First-principles data

Crystal & System & Theory & Remark & Result \\
\hline
a-In–Ga–Zn–O with cation ratio In:Ga:Zn = 3:2:1 & O atom (bonded to 1 In, 1 Ga and 1 Zn; 3.23 Å from the defect) at an O vacancy (charge 0; the missing O was bonded to 2 In and 2 Ga; nearest metals Ga at 1.7 Å, Ga at 1.8 Å, In at 2.0 Å, In at 2.4 Å and In at 3.5 Å) & HSE06 on r2SCAN geometries & such values missed their lab check; a learned potential made the glass; includes a lasting rearrangement of the glass & ¹⁷O quadrupolar coupling constant C_Q 4.87 MHz \\
a-In–Ga–Zn–O with cation ratio In:Ga:Zn = 3:1:2 & O atom (of a hydroxyl; neighbours Ga at 1.92 Å (which has 4 O), In at 2.24 Å (5 O), In at 2.27 Å (6 O); H at 1.041 Å; 1.04 Å from the defect) at interstitial H (charge -1; as a hydroxyl; nearest metals Ga at 2.3 Å, Zn at 2.5 Å, In at 2.6 Å, In at 2.8 Å and Zn at 2.8 Å) & r²SCAN & such values missed their lab check; a learned potential made the glass; it may ionize in a larger cell; metals trap two of the electrons, and in HSE06 such forms are almost never as stable as charge +1 & ¹⁷O quadrupolar coupling constant C_Q -3.00 MHz; electric field gradient asymmetry parameter 0.83 \\
amorphous Ga-Zn oxide (Ga:Zn = 1:5) & O atom (bonded to 4 Zn; 2.66 Å from the defect) at an O vacancy (charge +2; the missing O was bonded to 4 Zn; nearest metals Zn at 2.1 Å, Zn at 2.4 Å, Zn at 2.6 Å, Zn at 3.0 Å and Ga at 3.2 Å) & LAK on r2SCAN geometries & such values missed their lab check; a learned potential made the glass; includes a lasting rearrangement of the glass & ¹⁷O quadrupolar coupling constant C_Q -1.23 MHz \\
amorphous In-Ga-Zn oxide (In:Ga:Zn = 2:1:3) & O atom (bonded to 2 In and 2 Zn; 3.09 Å from the defect) at an O vacancy (charge +2; the missing O was bonded to 1 In and 3 Zn; nearest metals Zn at 1.9 Å, Zn at 2.1 Å, In at 2.5 Å, Zn at 2.6 Å and Zn at 3.1 Å) & LAK on r2SCAN geometries & such values missed their lab check; a learned potential made the glass & ¹⁷O quadrupolar coupling constant C_Q -1.48 MHz \\
amorphous In-Ga-O with In:Ga = 3:1 & O atom (neighbours In at 2.12 Å (which has 5 O), In at 2.16 Å (5 O), In at 2.27 Å (5 O), In at 2.34 Å (4 O); 3.14 Å from the defect) at an O vacancy with one H 2.3 Å away (charge -1; as H on metal; the missing O was bonded to 4 In; the metals nearest to the vacant site are Ga at 1.6 Å, In at 2.2 Å, In at 2.3 Å, In at 2.6 Å and In at 3.7 Å) & LAK on r2SCAN geometries & such values missed their lab check; a learned potential made the glass; it may ionize in a larger cell; metals trap two of the electrons, and in HSE06 such forms are almost never as stable as charge +1 & ¹⁷O quadrupolar coupling constant C_Q -2.15 MHz; electric field gradient asymmetry parameter 0.60 \\
amorphous Ga-Zn-O with Ga:Zn = 1:1 & O atom (bonded to 1 Ga and 3 Zn; 3.40 Å from the defect) at an O vacancy (charge 0; the missing O was bonded to 4 Zn; nearest metals Zn at 1.8 Å, Zn at 1.8 Å, Zn at 1.9 Å, Zn at 3.0 Å and Ga at 3.3 Å) & LAK on r2SCAN geometries & such values missed their lab check; a learned potential made the glass; the sign means little, as η is near 1 & ¹⁷O quadrupolar coupling constant C_Q 2.27 MHz \\
amorphous In-Zn-O with In:Zn = 5:1 & O atom (bonded to 3 In; to 4 In without the defect; 1.88 Å from the defect) at interstitial H (charge +1; as a hydroxyl; nearest metals In at 2.6 Å, In at 2.6 Å, In at 2.6 Å, In at 2.8 Å and In at 3.4 Å) & LAK on r2SCAN geometries & such values missed their lab check; a learned potential made the glass & ¹⁷O quadrupolar coupling constant C_Q 3.10 MHz \\
amorphous In-Zn-O with In:Zn = 1:5 & O atom (bonded to 4 Zn; 3.36 Å from the defect) at an O vacancy with one H 4.0 Å away (charge -1; as H on metal; the missing O was bonded to 4 Zn; the metals nearest to the vacant site are In at 1.9 Å, Zn at 2.0 Å, Zn at 2.0 Å, Zn at 2.0 Å and In at 3.2 Å) & r²SCAN & such values missed their lab check; a learned potential made the glass; it may ionize in a larger cell; metals trap two of the electrons, and in HSE06 such forms are almost never as stable as charge +1 & ¹⁷O quadrupolar coupling constant C_Q -2.07 MHz; electric field gradient asymmetry parameter 0.69 \\